- InZnTi2 (space group P4/mmm, #123), (2 1 1) slab: r2SCAN surface formation energy 1.69 J/m²
- C15 Pt2Ca: r2SCAN transport spin polarisation P_t (negative for minority spin) 0.00 %, smallest unscreened plasma frequency for any polarisation direction 4.85 eV, plasma frequency maximized over polarization directions 4.85 eV, product of bulk resistivity and electron mean free path 11.4 10⁻¹⁶ Ω m², resistivity times electron mean free path along the axis where the product is smallest 11.4 10⁻¹⁶ Ω m², ρλ along the worst axis 11.4 10⁻¹⁶ Ω m²
- BiSb3S6 (space group P21/m): r²SCAN+rVV10 ΔE_f -0.33 eV per atom
- Sc2Ba2O5 (space group Pbam, #55): r2SCAN r2SCAN phonon thermal conductivity in the a direction at 300 K from Boltzmann transport theory 4.76 W/(m·K), lattice thermal cond. κ_latt ∥ b (T = 300 K, r2SCAN, Boltzmann eq.) 3.84 W/(m·K), κ_L,c(300 K) from DFT (r2SCAN) + phonon BTE 3.95 W/(m·K), phonon mean free path at 50% cumulative lattice thermal conductivity at 300 K (BTE, r2SCAN) 26.9 nm, mean κ_lat at 300 K with no phonon–isotope scattering (r2SCAN phonon BTE) 4.19 W/(m·K), relative weight of four-phonon processes in the scattering of heat-conducting phonons at 300 K (r2SCAN Boltzmann transport) 5.2 %
- InIrSc2 (space group P4/mmm, #123), (1 0 2) slab: r2SCAN surface formation energy 1.23 J/m²
- MnGeO4 (space group I41md, #109): r²SCAN+U total magnetic moment per atom 0.00 μ_B/atom
- Al2Ca5As6 (space group Pbam, #55), (0 4 1) slab: r²SCAN+rVV10 E_vac − E_F 4.22 eV
- GaLiGe2Se6 (space group Cc, #9): HSEsol calculated energy band gap 2.33 eV [experimental value: GaLiGe2Se6 (Fdd2): band gap 2.64 eV]